DFT results

[r²SCAN+SOC] hexagonal TmAgSi (space group P-62m, #189), electron transport (remark: The undoped crystal's own electrons and holes change the coefficient by 10 μV/K or more up to 10²⁰ per cm³ at 300 K, up to 10²¹ at 600 K and up to 10²¹ at 900 K, and the second set's often at heavier doping and lower temperature too. Those values hang on the overlap, and on giving electrons and holes the same relaxation time. r2SCAN can close a real gap. In the DFT code and without spin-orbit coupling, HSE06 gives these bands no gap): absolute Seebeck coefficient S(T = 900 K) at doping level N = 1e+18 cm⁻³ = -7 μV/K, absolute Seebeck coefficient S(T = 900 K) at doping level N = 1e+19 cm⁻³ = -7 μV/K, absolute Seebeck coefficient S(T = 900 K) at doping level N = 1e+20 cm⁻³ = -12 μV/K, absolute Seebeck coefficient S(T = 900 K) at doping level N = 1e+21 cm⁻³ = -34 μV/K
[r²SCAN+SOC] antifluorite Mg2Sn (space group Fm-3m), holes (remark: The undoped crystal's own electrons and holes change the coefficient by 10 μV/K or more up to 10¹⁹ per cm³ at 300 K, up to 10²⁰ at 600 K and up to 10²⁰ at 900 K, and the second set's often at heavier doping and lower temperature too. Those values, of which some even have their sign reversed, hang on the gap, and on giving electrons and holes the same relaxation time. r2SCAN usually makes a gap too narrow. HSE06 gives these bands a gap of 0.03 eV): absolute Seebeck coefficient S(T = 900 K) at doping level N = 1e+18 cm⁻³ = -54 μV/K, absolute Seebeck coefficient S(T = 900 K) at doping level N = 1e+19 cm⁻³ = -36 μV/K, absolute Seebeck coefficient S(T = 900 K) at doping level N = 1e+20 cm⁻³ = 105 μV/K, absolute Seebeck coefficient S(T = 900 K) at doping level N = 1e+21 cm⁻³ = 90 μV/K
[HSE06+SOC] full-Heusler Ba₂AuSb, holes: absolute Seebeck coefficient S(T = 900 K) at doping level N = 1e+18 cm⁻³ = 357 μV/K, absolute Seebeck coefficient S(T = 900 K) at doping level N = 1e+19 cm⁻³ = 483 μV/K, absolute Seebeck coefficient S(T = 900 K) at doping level N = 1e+20 cm⁻³ = 296 μV/K, absolute Seebeck coefficient S(T = 900 K) at doping level N = 1e+21 cm⁻³ = 127 μV/K
[HSE06+SOC] monoclinic Na₂Si₂O₅ (space group P2₁/c, #14), holes (remark: The holes are so heavy that they may hop rather than move in bands, which the calculation assumes): absolute Seebeck coefficient S(T = 900 K) at doping level N = 1e+18 cm⁻³ = 861 μV/K, absolute Seebeck coefficient S(T = 900 K) at doping level N = 1e+19 cm⁻³ = 663 μV/K, absolute Seebeck coefficient S(T = 900 K) at doping level N = 1e+20 cm⁻³ = 464 μV/K, absolute Seebeck coefficient S(T = 900 K) at doping level N = 1e+21 cm⁻³ = 265 μV/K